vdW-DF-cx predicts that Co$_5$Pd$_3$ [C2/m, monoclinic] has a net spin moment of 1.2 Bohr magnetons per atom.

PBEsol gives Cr$_2$CN [P4/mmm, tetragonal] (remark: not the ground state) a net spin moment of 0.8 Bohr magnetons per atom.

PBEsol gives Fe3Li3Se4 [Cm] (-4.5% biaxial strain in the (001) plane) a net spin moment of 0.3 Bohr magnetons per atom.

PBE+U predicts that CdI2-type VCl$_2$ (remark: not the ground state) has a net spin moment of 1.0 Bohr magnetons per atom.

PBE+U predicts that GdLaCo10 [Pmmm] has a net spin moment of 0.6 Bohr magnetons per atom.

PBE gives cubic CeCs₃F₆ [Fm3̄m] a net spin moment of 0.1 Bohr magnetons per atom.

PBE predicts that Co$_{10}$NiIr [P3m1, trigonal] has a net spin moment of 1.5 Bohr magnetons per atom.

r2SCAN gives Ca$_2$RuO$_4$ [Cmce, orthorhombic] a net spin moment of 0.3 Bohr magnetons per atom.